1. β-Si<sub>3</sub>N<sub>4</sub>, C–C defect pair (C<sub>N</sub>–C<sub>N</sub>), charge -1, spin 1/2, on the N site with 3 Si at a mean 1.73 Å and the N site with 3 Si at a mean 1.73 Å, about C3h symmetry, nucleus: Si with 4 N at 1.70 to 1.74 Å, 4.3 Å from the atom with the most spin, mean of 3 alike: DFT-HSE06 (remark: this charge is never the stable one; the isotropic part lacks core polarization) ²⁹Si HFC A<sub>xx</sub> (principal value of smallest magnitude) 2.36 MHz, intermediate-magnitude principal value of the ²⁹Si hyperfine tensor 2.54 MHz, largest-magnitude principal value of the ²⁹Si hyperfine tensor 2.96 MHz
2. diamond cubic Si, substitutional Cu, charge -2, spin 1/2, about Cs symmetry, nucleus: Si with 1 Cu at 2.27 Å and 3 Si at 2.33 to 2.37 Å, 3.61 Å from the atom with the most spin, mean of 2 alike: DFT-HSE06 (remark: the isotropic part lacks core polarization) ²⁹Si HFC A<sub>xx</sub> (principal value of smallest magnitude) -45.0 MHz, intermediate-magnitude principal value of the ²⁹Si hyperfine tensor -46.7 MHz, largest-magnitude principal value of the ²⁹Si hyperfine tensor -68.8 MHz
3. zinc-blende SiC, C interstitial, 3C polytype, charge 0, spin 1, about D2d symmetry, nucleus: Si with 4 C at 1.88 to 1.90 Å, 3.46 Å from the atom with the most spin, mean of 8 alike: DFT-HSE06 (remark: the isotropic part lacks core polarization) ²⁹Si HFC A<sub>xx</sub> (principal value of smallest magnitude) -1.02 MHz, intermediate-magnitude principal value of the ²⁹Si hyperfine tensor -1.11 MHz, largest-magnitude principal value of the ²⁹Si hyperfine tensor -2.01 MHz
4. alpha-quartz SiO<sub>2</sub>, Al–H defect pair (Al<sub>Si</sub>–H<sub>i</sub>), charge +1, spin 1/2, about C1 symmetry, nucleus: Si with 4 O at 1.60 to 1.61 Å, 3.66 Å from the atom with the most spin: DFT-HSE06 (remark: HSE06, which gave the structure, may spread the hole too far; the isotropic part lacks core polarization) ²⁹Si HFC A<sub>xx</sub> (principal value of smallest magnitude) 9.07 MHz, intermediate-magnitude principal value of the ²⁹Si hyperfine tensor 10.3 MHz, largest-magnitude principal value of the ²⁹Si hyperfine tensor 10.5 MHz